crystal, space group, theory, plasma frequency [eV], rms Fermi velocity [×10⁵ m/s], resistivity times mean free path [×10⁻¹⁶ Ω m²], lowest plasma frequency [eV], highest plasma frequency [eV], resistivity times mean free path along best axis [×10⁻¹⁶ Ω m²]
Zr₂NbGa, #123, r2SCAN, 4.49, 3.62, 9.65, 2.99, 5.08, 7.71
Nb5GaP2, I4/mcm, r2SCAN, 3.95, 4.47, 15.1, 3.86, 4.14, 14.0